Computed values

MN15-L predicts that neutral antisite La on the Pd sublattice (La_Pd) (5-fold site) in AlLa2Pd3Si4 (P-4m2) (calculated in a cell of 30 atoms) has a DOS within ~0.4 eV of E_F of 0.387 states/eV per atom.

r²SCAN+SOC predicts that a Cd substitutional on Cu (Cd_Cu) in Cu4RbSe3 (P4/mmm) (substituted fraction x = 1/16) has a DOS within ~0.4 eV of E_F of 0.405 states/eV per atom.

GAM gives the (10-10) surface of Ti6PtGe2 (P-62m) (12.4 Å film) a work function of 3.89 eV.

PET-OMat-S (machine-learned potential) gives Nb5W3 (P4/mmm) an enthalpy of formation of -0.01 eV atom⁻¹.

HSE06 gives Ga3Pd2Sc6Sn (I4mm) a theoretical band gap of 0.00 eV.

r2SCAN gives a Sr substitutional on La (Sr_La) in As2IrLaPd (P4/nmm) (substituted fraction x = 1/8) an a of 4.429 angstrom, a c-axis length of 9.823 angstrom, a ⟨d⟩ from the doped site to its 18 NNs of 3.385 angstrom and a relative change in volume per atom of 0.127 %.

PBEsol gives the (110) surface of InSnBi (F-43m) (7.8 Å film) a surface energy σ of 0.30 J/m².

HSE06 gives MoNb2V(1 1 0) (F-43m) (6.7 Å thick film) a theoretical band gap of 0.00 eV.

PET-OMat-S+D3(BJ) (machine-learned potential) predicts that a vanadium substitutional on Cu in chalcostibite copper antimony disulfide (substituted fraction x = 1/8) has a ΔE_sub of 0.23 eV.

PBEsol gives Ni3WZn2(1 0 1) (P4/mmm) (12.9 Å thick film) a work function of 4.54 eV.

PBEsol gives Co4Ge6Hf (I-42m) a DOS within ~0.4 eV of E_F of 0.524 states/eV per atom.

TM gives the (001) surface of Tl2ZrBr6 (C2/m) (12.2 Å film) an IP of 6.63 eV.

optB88-vdW gives GaMg5Sn (P4/mmm) (remark: doubtful) a DOS within ~0.4 eV of E_F of 0.281 states/eV per atom.

LDA predicts that neutral antisite Ga on the Sb sublattice (Ga_Sb) (site 2 of 7) in Al6GaSb7 (R3m) (vs. pure elements, 42 atoms/cell) (remark: doubtful: it includes the strain energy of another functional's geometry) has a defect formation enthalpy ΔH_f of 2.03 eV.

PBEsol predicts that a Sn substitutional on Ta (Sn_Ta) in Fe3NiTa2 (R-3m) (substituted fraction x = 1/8) has a DOS within ~0.4 eV of E_F of 1.024 states/eV per atom, a spin polarization ratio near the Fermi energy of -1.01 %, a total spin magnetic moment of the cell of 13.74 μ_B and a max. atomic spin moment m_s of 1.445 μ_B.

r2SCAN predicts that copper molybdate-III(1 0 0) (P-1) (13.9 Å thick film) (remark: not the ground state) has a max. atomic spin moment m_s of 0.673 μ_B.

r2SCAN predicts that Sc3Co2Al4 (P-6) has an a of 7.266 angstrom and a c-axis length of 3.235 angstrom.

r²SCAN+D4 predicts that Cd3MgSe4 (P-43m) has a theoretical width of the largest electronic gap close to E_F of 1.602 eV and a theoretical ε(lowest unoccupied) − ε(highest occupied) of 1.602 eV.

OFR2 predicts that neutral antisite Hf on the Ba sublattice (Hf_Ba) in As2BaHf (R-3m) (vs. pure elements, 28 atoms/cell) (remark: doubtful: it includes the strain energy of another functional's geometry) has a defect formation enthalpy ΔH_f of 2.46 eV.

r2SCAN gives AsCTi3 (Cmcm) a ρ_calc of 5.577 g cm⁻³, an average nearest-neighbour interatomic distance of 2.220 angstrom, an a of 3.273 angstrom, a b-axis length of 10.32 angstrom, a c-axis length of 8.132 angstrom and an avg. distance from Ti to its 2 NNs of 2.139 angstrom.

HSE06 predicts that Ag4PdSn(1 0 0) (C2/m) (8.6 Å thick film) has a theoretical band gap of 0.00 eV.

r2SCAN predicts that a neutral vacancy on the Ta sublattice (V_Ta) (site 2 of 2) in C4Ta3Zr (I4/mmm) (calculated in a cell of 32 atoms) has a DOS within ~0.4 eV of E_F of 0.229 states/eV per atom.

HSE06 predicts that CoLa3(0 0 1) (Pnma) (16.2 Å thick film) (remark: doubtful: it includes the strain energy of another functional's geometry) has a surface energy σ of 0.86 J/m².

r2SCAN predicts that a Si substitutional on Al (Si_Al) (site 8 of 15) in Al13Co4 (Pnnm) (substituted fraction x = 1/78) has a DOS within ~0.4 eV of E_F of 0.298 states/eV per atom.

rVV10 gives a neutral vacancy on the Bi sublattice (V_Bi) (site 2 of 4) in Bi4Sb2SeTe8 (P3m1) (vs. pure elements, 45 atoms/cell) a defect formation enthalpy ΔH_f of 2.32 eV.

r²SCAN+rVV10 gives a neutral vacancy on the Ta sublattice (V_Ta) in Pt2S3Se3Ta (P3m1) (calculated in a cell of 36 atoms) a DOS within ~0.4 eV of E_F of 0.245 states/eV per atom.

LDA gives Ga6SSe3Te2 (Cm) a harmonic average of the effective mass of holes over crystal directions of 0.482 mₑ.

PBEsol predicts that a Bi substitutional on Cd (Bi_Cd) in cadmium diarsenide (CdAs2) (I4122) (substituted fraction x = 1/8) (remark: doubtful) has a total spin magnetic moment of the cell of 0.459 μ_B and a max. atomic spin moment m_s of 0.080 μ_B.

LDA gives Ag3InSn2(0 1 0) (Cmcm) (4.3 Å thick film) a work function of 4.35 eV.

rVV10 predicts that a neutral Zr-on-Hf antisite (next to 4 S) in Hf3ZrS7Te (Pm) (24-atom cell) has a DOS within ~0.4 eV of E_F of 0.160 states/eV per atom.

rev-vdW-DF2 predicts that SnGe3S4Se2Te2 (Cm) has an enthalpy of formation of -0.17 eV atom⁻¹.

PET-OMat-S (machine-learned potential) gives the (010) surface of GeSiO4 (Cmmm) (12.3 Å film) a surface energy σ of 0.89 J/m².